Simulation summary

When an O atom (bonded to 1 Si at 1.68 Å and 2 Hf at 2.06 to 2.17 Å; bonded to the added Si; 3.9 Å into the monoclinic HfO2(010) from the electrode's outer plane) at Si on Hf's site (3.2 Å into the monoclinic HfO2(010) from the electrode's outer plane) in a stack of monoclinic HfO2(010) between Pt(111) electrodes is calculated with r2SCAN (remark: one small model of the interface; atoms move off their sites), the ground-state net Bader charge on the oxygen atom is -1.49 e and the core-hole-induced increase in on-site electron occupation for bands within about 1 eV of EF is 0.00.